First-principles data

In2GeSiO7 in #8 by GGA-PBEsol → theoretical energy gap 2.46 eV